Relaxed structures from a DFT study of the Sb vacancy at the Sb core of the 30° Shockley partial in AlSb (F-43m)

They can include metastable forms and reference structures, such as a clean host or a free molecule. Learned potentials proposed many of the starting structures, and made any amorphous part.

The defect in the dipole's cell (Al288Sb287, charge +1), relaxed in r2SCAN:
575
Lattice="23.3494 -21.4254 1.0394 22.1577 21.4254 -0.9375 0 0 17.4789" pbc="T T T"
Sb 13.611 10.229 -0.405
Al 16.149 11.116 -0.267
Al 31.3 11.184 -0.319
Sb 18.721 6.668 -0.217
Sb 26.318 6.673 -0.179
Al 21.253 7.551 -0.181
Al 28.832 7.572 -0.234
Sb 21.227 10.228 -0.194
Sb 28.798 10.248 -0.237
Al 23.753 11.116 -0.187
Sb 16.179 13.801 -0.236
Al 18.717 14.688 -0.16
Al 26.279 14.685 -0.169
Al 26.392 3.998 -0.119
Sb 23.759 13.792 -0.144
Sb 18.791 17.368 -0.062
Sb 26.306 17.355 -0.069
Al 16.393 0.441 0.029
Al 21.331 18.271 -0.04
Sb 13.846 -0.483 0.148
Al 14.028 -3.16 0.285
Al 29.273 -3.129 0.251
Sb 34.464 -3.923 0.417
Al 11.585 -6.573 0.507
Al 34.444 -6.63 0.522
Sb 11.478 -3.868 0.507
Sb 9.123 -7.58 0.663
Al 6.659 -3.172 0.819
Al 37.022 -3.075 0.911
Sb 6.961 -0.512 0.907
Al 4.46 0.427 1.007
Sb 44.904 -0.472 1.163
Al 42.405 0.444 1.24
Sb 4.675 3.096 1.303
Al 7.275 3.878 1.323
Sb 37.199 -0.414 1.383
Sb 7.275 6.593 1.46
Al 37.579 4.09 1.619
Sb 37.618 6.754 1.663
Al 9.797 7.52 1.685
Sb 12.417 3.045 1.83
Sb 35.076 3.253 1.817
Al 32.589 7.633 1.811
Sb 32.566 10.294 1.836
Al 12.342 11.153 1.755
Sb 14.905 6.658 1.866
Sb 30.098 6.682 1.941
Sb 17.425 10.233 1.93
Al 14.943 3.975 1.958
Al 30.165 4.005 2.008
Sb 22.526 6.664 2.011
Al 17.438 7.552 1.955
Al 25.048 7.553 2.005
Sb 25.015 10.227 1.996
Al 19.958 11.119 1.987
Al 27.533 11.12 1.959
Sb 19.975 13.8 2.029
Sb 27.527 13.791 2.004
Al 22.503 14.691 2.047
Sb 32.747 -0.462 2.12
Sb 20.074 3.106 2.057
Sb 27.658 3.102 2.069
Al 22.598 3.989 2.074
Sb 22.557 17.371 2.147
Al 25.082 18.28 2.126
Sb 17.702 -0.459 2.216
Sb 25.305 -0.469 2.21
Al 20.216 0.434 2.196
Al 27.817 0.427 2.178
Sb 20.41 -18.301 2.398
Al 22.936 -17.403 2.351
Sb 23.002 -14.726 2.445
Al 25.535 -13.843 2.446
Al 22.992 -6.699 2.445
Sb 22.926 -4.023 2.366
Al 17.839 -3.132 2.377
Al 25.451 -3.142 2.374
Al 12.552 0.405 2.355
Al 17.974 -13.801 2.51
Sb 25.554 -11.163 2.481
Sb 17.975 -11.131 2.536
Al 20.495 -10.252 2.485
Al 28.092 -10.288 2.525
Sb 20.468 -7.578 2.462
Sb 28.078 -7.605 2.497
Al 15.399 -6.692 2.537
Sb 15.33 -4.022 2.464
Sb 30.565 -4.025 2.477
Al 33.091 -3.088 2.533
Al 12.915 -10.22 2.648
Sb 12.875 -7.544 2.65
Al 30.608 -6.705 2.577
Al 35.056 0.714 2.632
Sb 33.168 -11.204 2.68
Sb 35.714 -7.571 2.737
Al 7.879 -6.729 2.88
Al 10.389 -3.099 2.855
Al 38.26 -6.713 2.977
Sb 7.905 -4.076 2.967
Sb 38.323 -4.029 3.074
Al 40.883 -3.15 3.166
Sb 3.14 -0.462 3.184
Al 8.118 0.422 3.165
Al 0.634 0.445 3.272
Sb 41.152 -0.478 3.405
Al 38.653 0.403 3.523
Sb 10.469 -0.578 3.624
Sb 8.466 3.074 3.59
Sb 38.803 3.107 3.759
Al 11.044 3.893 3.934
Sb 11.068 6.6 3.906
Al 36.361 7.643 3.86
Al 33.875 4.182 4.011
Sb 33.831 6.821 4.002
Al 13.599 7.537 4.022
Sb 13.609 10.235 3.965
Al 28.833 7.56 4.133
Sb 28.795 10.229 4.132
Al 16.146 11.124 4.103
Al 31.306 11.132 4.05
Sb 16.17 13.812 4.137
Sb 16.27 3.095 4.167
Sb 31.432 3.102 4.18
Al 18.792 3.995 4.226
Al 26.388 3.987 4.247
Sb 18.727 6.67 4.152
Sb 26.318 6.662 4.188
Al 21.255 7.553 4.19
Sb 21.227 10.23 4.174
Al 23.752 11.118 4.183
Sb 23.757 13.795 4.224
Al 18.708 14.692 4.214
Al 26.277 14.691 4.197
Al 31.527 0.404 4.33
Sb 23.875 3.097 4.268
Sb 18.768 17.374 4.322
Sb 26.318 17.367 4.289
Al 21.303 18.277 4.338
Sb 21.517 -0.461 4.385
Sb 29.025 -0.471 4.407
Al 16.5 0.43 4.426
Al 24.029 0.423 4.38
Sb 24.189 -18.302 4.529
Al 26.737 -17.413 4.526
Al 21.647 -3.135 4.536
Sb 14.02 -0.483 4.483
Al 19.149 -17.399 4.595
Sb 26.799 -14.734 4.629
Al 21.739 -13.829 4.635
Sb 24.26 -7.591 4.64
Al 19.198 -6.693 4.644
Sb 19.131 -4.019 4.562
Sb 26.731 -4.037 4.583
Al 29.258 -3.136 4.627
Sb 19.216 -14.719 4.682
Al 29.352 -13.883 4.677
Sb 21.752 -11.15 4.669
Sb 29.372 -11.187 4.714
Al 24.281 -10.27 4.661
Al 16.713 -10.247 4.73
Sb 16.682 -7.579 4.709
Al 26.793 -6.715 4.667
Al 14.098 -3.153 4.679
Sb 14.194 -11.121 4.812
Al 31.904 -10.273 4.839
Sb 31.917 -7.574 4.785
Sb 34.483 -3.918 4.781
Al 11.664 -6.774 4.918
Al 34.45 -6.627 4.887
Sb 9.14 -7.636 5.03
Sb 11.639 -4.133 4.951
Al 6.675 -3.142 5.156
Al 35.115 0.715 5.248
Al 37.063 -3.106 5.261
Sb 6.791 -0.458 5.309
Al 4.326 0.459 5.424
Sb 44.848 -0.464 5.547
Al 42.342 0.445 5.639
Sb 37.433 -0.478 5.731
Sb 4.618 3.126 5.69
Al 7.181 4.003 5.749
Sb 7.245 6.68 5.86
Al 37.603 4.1 5.958
Sb 37.62 6.767 6.035
Sb 35.118 3.234 6.144
Al 9.795 7.538 6.052
Al 12.342 11.163 6.123
Sb 12.398 3.016 6.172
Sb 14.898 6.646 6.228
Al 32.583 7.623 6.219
Sb 32.57 10.276 6.226
Al 14.935 3.957 6.308
Al 30.153 4 6.347
Sb 30.09 6.675 6.313
Al 17.433 7.545 6.32
Sb 17.422 10.227 6.296
Al 27.53 11.106 6.326
Sb 20.091 3.108 6.425
Sb 27.648 3.097 6.44
Al 22.61 3.992 6.445
Sb 22.531 6.666 6.38
Al 25.052 7.549 6.372
Sb 25.011 10.222 6.364
Al 19.955 11.113 6.356
Sb 19.972 13.793 6.395
Sb 27.516 13.775 6.366
Al 22.499 14.687 6.414
Sb 32.96 -0.401 6.477
Sb 22.551 17.365 6.508
Al 25.072 18.275 6.483
Sb 17.807 -0.467 6.592
Sb 25.271 -0.476 6.596
Al 12.652 0.368 6.63
Al 20.291 0.439 6.574
Al 27.772 0.422 6.576
Al 22.921 -17.397 6.721
Sb 22.916 -4.026 6.741
Al 25.442 -3.149 6.749
Sb 20.393 -18.299 6.77
Sb 22.997 -14.72 6.814
Al 25.531 -13.834 6.815
Sb 25.554 -11.154 6.849
Sb 20.461 -7.577 6.838
Al 22.986 -6.702 6.819
Sb 15.392 -4.049 6.84
Sb 30.59 -4.002 6.842
Al 17.888 -3.139 6.756
Al 17.978 -13.797 6.88
Sb 17.972 -11.127 6.914
Al 20.493 -10.252 6.859
Al 28.095 -10.283 6.891
Sb 28.087 -7.596 6.863
Al 15.432 -6.718 6.914
Al 30.62 -6.688 6.945
Al 33.122 -3.053 6.89
Al 12.947 -10.315 7.041
Sb 33.167 -11.19 7.051
Sb 12.946 -7.671 7.056
Sb 35.71 -7.563 7.11
Al 7.87 -6.765 7.224
Al 10.39 -3.313 7.178
Sb 7.864 -4.108 7.31
Al 38.255 -6.706 7.359
Sb 38.304 -4.021 7.472
Al 7.98 0.464 7.535
Al 40.86 -3.135 7.552
Sb 3.059 -0.467 7.58
Al 0.585 0.455 7.649
Sb 10.367 -0.678 7.668
Sb 41.07 -0.456 7.827
Sb 8.461 3.091 7.944
Al 38.559 0.478 7.977
Sb 38.786 3.158 8.143
Al 11.058 3.902 8.278
Sb 11.068 6.606 8.267
Al 36.364 7.626 8.256
Sb 13.61 10.238 8.331
Al 33.872 4.057 8.361
Sb 33.856 6.728 8.371
Al 13.603 7.541 8.382
Al 31.297 11.14 8.415
Sb 16.281 3.104 8.52
Sb 31.395 3.127 8.543
Sb 18.731 6.676 8.518
Al 28.829 7.552 8.506
Sb 21.228 10.232 8.544
Sb 28.793 10.223 8.501
Al 16.15 11.12 8.471
Sb 16.177 13.804 8.503
Al 31.606 0.463 8.622
Sb 23.879 3.098 8.644
Al 18.803 4.002 8.586
Al 26.393 3.991 8.622
Sb 26.314 6.664 8.561
Al 21.259 7.556 8.558
Al 23.753 11.117 8.552
Sb 23.753 13.794 8.592
Al 18.714 14.69 8.581
Al 26.273 14.684 8.56
Sb 26.301 17.358 8.647
Sb 29.096 -0.461 8.746
Al 16.556 0.444 8.749
Sb 18.782 17.37 8.68
Al 21.317 18.276 8.707
Sb 14.098 -0.491 8.768
Sb 21.521 -0.463 8.789
Al 24.025 0.424 8.775
Sb 24.165 -18.294 8.904
Al 26.703 -17.39 8.912
Al 21.65 -3.137 8.922
Al 19.151 -17.392 8.976
Sb 26.786 -14.716 9.008
Al 21.741 -13.827 9.011
Sb 21.756 -11.148 9.041
Al 24.286 -10.269 9.036
Sb 24.265 -7.589 9.011
Al 19.197 -6.697 9.031
Al 26.8 -6.716 9.038
Sb 19.134 -4.023 8.961
Sb 26.741 -4.034 8.951
Al 14.131 -3.164 9.021
Al 29.27 -3.131 8.991
Sb 19.216 -14.713 9.056
Al 29.33 -13.843 9.079
Sb 29.364 -11.159 9.099
Al 16.707 -10.254 9.115
Sb 16.68 -7.583 9.108
Sb 14.189 -11.132 9.244
Al 31.903 -10.267 9.212
Sb 31.913 -7.571 9.158
Sb 34.464 -3.918 9.157
Al 11.688 -6.853 9.262
Al 34.444 -6.624 9.261
Sb 11.702 -4.228 9.271
Sb 9.139 -7.634 9.385
Al 6.653 -3.16 9.51
Al 37.023 -3.072 9.652
Sb 6.71 -0.471 9.675
Al 4.262 0.47 9.795
Sb 44.886 -0.47 9.942
Al 42.392 0.445 9.998
Sb 37.208 -0.411 10.122
Sb 4.612 3.128 10.054
Al 7.186 3.986 10.125
Sb 7.245 6.666 10.234
Al 37.583 4.088 10.369
Sb 37.621 6.751 10.426
Al 9.795 7.53 10.421
Sb 12.45 3.078 10.517
Al 12.343 11.158 10.493
Sb 10.423 -0.672 10.641
Sb 35.078 3.254 10.562
Sb 14.915 6.678 10.591
Al 32.59 7.633 10.557
Sb 32.567 10.294 10.586
Al 14.976 4.002 10.662
Sb 30.099 6.682 10.686
Al 17.449 7.563 10.688
Al 25.05 7.553 10.745
Sb 17.43 10.241 10.668
Sb 25.015 10.227 10.734
Al 19.962 11.124 10.727
Al 27.533 11.114 10.692
Sb 27.524 13.784 10.727
Sb 20.083 3.109 10.795
Sb 27.659 3.102 10.813
Al 22.604 3.993 10.815
Al 30.166 4.004 10.751
Sb 22.529 6.667 10.751
Sb 19.977 13.803 10.768
Al 22.506 14.692 10.787
Sb 32.749 -0.461 10.861
Al 12.801 0.447 10.873
Al 27.818 0.427 10.925
Sb 22.56 17.371 10.882
Al 25.085 18.277 10.854
Sb 17.758 -0.46 10.976
Sb 25.305 -0.469 10.965
Al 20.258 0.44 10.96
Sb 20.402 -18.299 11.144
Al 22.926 -17.396 11.107
Sb 22.93 -4.024 11.117
Al 17.86 -3.132 11.141
Al 25.455 -3.144 11.119
Sb 22.999 -14.721 11.192
Al 25.532 -13.837 11.204
Sb 25.553 -11.159 11.229
Al 20.497 -10.254 11.233
Sb 20.47 -7.579 11.215
Sb 28.078 -7.607 11.244
Al 22.994 -6.7 11.192
Sb 15.349 -4.023 11.238
Sb 30.565 -4.024 11.218
Al 17.976 -13.802 11.258
Sb 17.976 -11.131 11.291
Al 28.092 -10.29 11.284
Al 15.402 -6.695 11.295
Al 30.608 -6.704 11.32
Al 33.09 -3.087 11.274
Sb 33.168 -11.196 11.42
Al 10.412 -3.245 11.384
Al 35.062 0.714 11.371
Al 12.922 -10.23 11.451
Sb 12.886 -7.556 11.514
Sb 35.714 -7.568 11.477
Al 7.878 -6.753 11.579
Sb 7.898 -4.101 11.638
Al 38.261 -6.712 11.718
Al 8.192 0.406 11.743
Sb 38.322 -4.029 11.816
Al 40.883 -3.151 11.913
Sb 3.124 -0.471 12.008
Al 0.624 0.444 12.062
Sb 41.151 -0.481 12.163
Al 38.653 0.397 12.272
Sb 8.505 3.04 12.286
Sb 38.806 3.098 12.504
Al 11.065 3.903 12.617
Sb 11.076 6.605 12.638
Al 36.361 7.652 12.624
Sb 13.611 10.237 12.703
Al 33.876 4.187 12.754
Sb 33.831 6.827 12.751
Al 13.608 7.541 12.751
Al 16.149 11.126 12.843
Al 31.314 11.174 12.788
Sb 16.268 3.116 12.891
Sb 31.433 3.106 12.924
Sb 18.729 6.675 12.889
Sb 26.324 6.673 12.929
Al 21.258 7.556 12.929
Al 28.838 7.58 12.874
Sb 21.231 10.233 12.914
Sb 28.804 10.255 12.872
Al 23.757 11.12 12.922
Sb 16.172 13.813 12.878
Al 26.288 14.689 12.928
Sb 23.877 3.102 13.012
Al 18.801 4.002 12.961
Al 26.391 3.996 12.99
Sb 23.766 13.797 12.961
Al 18.712 14.691 12.956
Sb 26.334 17.361 13.004
Sb 13.967 -0.48 13.126
Al 24.027 0.429 13.137
Al 31.531 0.407 13.071
Al 16.481 0.458 13.127
Sb 18.778 17.371 13.064
Al 21.317 18.272 13.082
Sb 21.513 -0.457 13.16
Sb 29.03 -0.469 13.151
Sb 24.186 -18.301 13.284
Al 19.149 -17.401 13.344
Al 26.735 -17.413 13.305
Sb 19.134 -4.016 13.327
Sb 26.735 -4.036 13.327
Al 21.651 -3.131 13.289
Sb 19.219 -14.722 13.427
Sb 26.799 -14.736 13.39
Al 21.74 -13.83 13.384
Sb 21.757 -11.153 13.414
Al 24.284 -10.27 13.41
Sb 24.265 -7.592 13.385
Al 19.197 -6.69 13.398
Al 26.796 -6.714 13.412
Al 14.031 -3.149 13.408
Al 29.261 -3.134 13.37
Al 29.354 -13.893 13.48
Sb 29.374 -11.195 13.481
Al 16.712 -10.236 13.483
Sb 16.678 -7.566 13.472
Sb 31.917 -7.579 13.528
Sb 34.481 -3.922 13.521
Sb 14.194 -11.108 13.607
Al 31.905 -10.278 13.586
Al 34.449 -6.63 13.629
Al 11.584 -6.529 13.679
Sb 9.132 -7.58 13.765
Sb 11.469 -3.793 13.768
Al 6.7 -3.177 13.858
Al 37.06 -3.111 14.003
Sb 7.067 -0.528 14.009
Al 35.112 0.713 13.989
Al 4.535 0.414 14.154
Sb 44.85 -0.471 14.322
Al 42.345 0.442 14.398
Sb 4.692 3.089 14.425
Sb 37.425 -0.484 14.474
Al 7.293 3.852 14.554
Sb 7.284 6.57 14.623
Al 37.604 4.09 14.699
Sb 37.628 6.753 14.778
Al 9.802 7.514 14.802
Sb 12.378 3.079 14.919
Sb 35.118 3.23 14.884
Al 12.342 11.153 14.866
Al 14.961 3.972 15.048
Sb 14.896 6.656 14.967
Al 32.584 7.653 14.959
Sb 17.424 10.227 15.036
Sb 32.563 10.314 14.969
Al 30.156 4.015 15.087
Sb 22.532 6.669 15.121
Sb 30.094 6.693 15.054
Al 17.438 7.545 15.06
Al 25.055 7.56 15.112
Sb 25.023 10.237 15.104
Al 19.959 11.114 15.096
Al 27.542 11.138 15.066
Sb 19.982 13.794 15.135
Sb 27.537 13.814 15.107
Sb 32.961 -0.403 15.219
Sb 20.079 3.11 15.167
Sb 27.652 3.106 15.18
Al 22.603 3.994 15.186
Al 22.511 14.687 15.154
Sb 22.582 17.365 15.245
Al 25.116 18.264 15.219
Sb 17.699 -0.451 15.349
Sb 25.278 -0.471 15.342
Al 20.22 0.439 15.323
Al 27.778 0.43 15.318
Al 12.974 0.534 15.329
Sb 20.397 -18.303 15.516
Al 22.926 -17.404 15.475
Sb 22.924 -4.025 15.485
Al 17.846 -3.125 15.495
Al 25.447 -3.143 15.49
Sb 22.999 -14.726 15.561
Al 17.98 -13.798 15.621
Al 25.533 -13.84 15.572
Sb 25.558 -11.159 15.596
Al 20.498 -10.252 15.6
Al 28.096 -10.281 15.644
Sb 20.468 -7.578 15.581
Sb 28.089 -7.596 15.609
Al 22.991 -6.7 15.56
Sb 15.333 -4.005 15.584
Sb 30.592 -4.004 15.583
Al 33.122 -3.055 15.631
Sb 17.979 -11.128 15.654
Al 15.396 -6.677 15.655
Al 30.622 -6.69 15.686
Sb 33.169 -11.21 15.792
Al 12.908 -10.191 15.784
Sb 12.864 -7.505 15.806
Sb 35.709 -7.572 15.851
Al 7.892 -6.698 15.971
Al 10.148 -2.568 15.987
Al 38.254 -6.711 16.099
Sb 7.879 -4.032 16.064
Sb 38.305 -4.026 16.212
Al 8.616 -0.124 16.25
Al 40.863 -3.142 16.291
Sb 3.188 -0.483 16.294
Al 0.681 0.44 16.376
Sb 41.058 -0.463 16.57
Al 38.549 0.473 16.719
Sb 8.615 2.756 16.681
Sb 38.787 3.15 16.882
Sb 11.076 6.59 17.015
Al 36.358 7.64 16.973
Al 11.051 3.884 17.084
Al 33.871 4.063 17.096
Sb 33.855 6.735 17.103
Al 13.605 7.531 17.135
Sb 16.251 3.106 17.278
Sb 31.396 3.131 17.279
Al 18.788 3.992 17.332
Al 31.609 0.467 17.36
Sb 23.877 3.102 17.382
Sb 21.498 -0.461 17.515
Sb 29.101 -0.46 17.483
Al 24.009 0.428 17.507
Sb 24.203 -18.306 17.638
Al 26.753 -17.429 17.645
Al 19.15 -17.395 17.714
Sb 26.807 -14.746 17.744
Al 21.74 -13.829 17.75
Sb 24.269 -7.589 17.749
Sb 19.121 -4.017 17.683
Sb 26.744 -4.03 17.69
Al 21.639 -3.133 17.652
Sb 19.218 -14.717 17.794
Al 29.357 -13.882 17.81
Sb 21.759 -11.151 17.78
Sb 29.373 -11.188 17.833
Al 24.286 -10.267 17.775
Al 16.705 -10.243 17.842
Sb 16.671 -7.571 17.827
Al 19.19 -6.691 17.759
Al 26.801 -6.71 17.776
Sb 14.182 -11.111 17.936
Sb 31.914 -7.58 17.897
Al 31.904 -10.278 17.951
